Computed values

AlIrF6 in R-3, no. 148 was studied in GGA-PBEsol (remark: doubtful: two programs disagree under PBEsol), where its thermal expansion coefficient along the c axis at 300 K equals 7.294 10⁻⁶/K.